Calculated properties

* MgZn3Si4N8 [C2]: HSE06 hybrid DFT energy of mixing from ZnSiN2 and MgSiN2 in the I-42d structure -1.865 meV/atom